Within DFT-PBE, GeSi [Pmm2] is found to have a K_0 of 75 GPa.

Within SevenNet-0 (machine-learned potential), CoRuTa4 [P4/mmm] is found to have a K_0 of 176 GPa.

ThFe2 [Fd-3m] was studied in DFT-r2SCAN (remark: doubtful), where its K_0 equals 87 GPa.

Within CHGNet 0.3.0+D3(BJ) (machine-learned potential), TeZn [P6₂22] is found to have a K_0 of 60 GPa. Experimentally, TeZn (zincblende, F-43m) has a bulk modulus of 52.8 GPa (low-temperature limit).